crystal	symmetry	case	theory	remark	result
BaZnCuSi	R3m	-	PET-MAD-S 1.6 (machine-learned potential)	-	softest optical mode frequency at q = 0 (negative if unstable) 88.93 cm-1
GeSb₄Se₇	P3̄m1	+3% shear deformation between [11̄00] and [0001]	optPBE-vdW	-	softest optical mode frequency at q = 0 (negative if unstable) 11.88 cm-1
Ga3PAsSb	P3m1	-	PET-MAD-S 1.6 (machine-learned potential)	-	softest optical mode frequency at q = 0 (negative if unstable) 37.13 cm-1
low-temperature orthorhombic lanthanum cuprate	-	-	PBEsol	-	softest optical mode frequency at q = 0 (negative if unstable) 65.91 cm-1
AgH4MoNO4	I-4	-	PET-OMAD-S+D3(BJ) (machine-learned potential)	-	softest optical mode frequency at q = 0 (negative if unstable) -175.6 cm-1
Ti2InC	P63/mmc	-	MACE-MPA-0 (machine-learned potential)	-	softest optical mode frequency at q = 0 (negative if unstable) 60.49 cm-1
CsBaCl₃	P4/mbm	using the CsSrCl₃ cell parameters	r2SCAN	-	softest optical mode frequency at q = 0 (negative if unstable) -44.73 cm-1; ε_∞ (isotropic average) 2.613; zero-frequency electronic refractive index (directional average) 1.617; birefringence (n_e − n_o) 0.032
ScCuNiSn	F-43m	-	PBEsol	-	softest optical mode frequency at q = 0 (negative if unstable) 112.8 cm-1; electron-phonon mass enhancement parameter λ 0.315; electron MFP at 300 K 6.496 nm
ordered Hg₀.₅Zn₀.₅GeTe₂	C2/m	-	r2SCAN	-	softest optical mode frequency at q = 0 (negative if unstable) 37.67 cm-1
Na₃TeF	Pm3̄m	-0.8% biaxial strain parallel to (001)	HSE06	-	softest optical mode frequency at q = 0 (negative if unstable) 109.0 cm-1
AgCu₂AsSe₄	Pmn2₁	using the AgCu₂AsS₄ cell parameters	PBEsol	-	softest optical mode frequency at q = 0 (negative if unstable) -55.12 cm-1
CsBaSrO₆I	R3	-	r2SCAN	doubtful	softest optical mode frequency at q = 0 (negative if unstable) 33.50 cm-1; ε_∞ (isotropic average) 3.111; zero-frequency electronic refractive index (directional average) 1.764; birefringence (n_e − n_o) -0.061
Sn3S2Se4	P3m1	+0.5% uniaxial strain along [0001]	rVV10	-	softest optical mode frequency at q = 0 (negative if unstable) 20.77 cm-1
Ti₄Cr	I4/m	-	CHGNet 0.3.0 (machine-learned potential)	-	softest optical mode frequency at q = 0 (negative if unstable) 94.57 cm-1
alpha-tin selenide	-	+0.8% strain applied along the [100] axis	rVV10	-	softest optical mode frequency at q = 0 (negative if unstable) 22.12 cm-1
NiAu₃	P4/mmm	biaxially strained by -4.5% in the (001) plane, cell otherwise fixed	r2SCAN	-	softest optical mode frequency at q = 0 (negative if unstable) 84.64 cm-1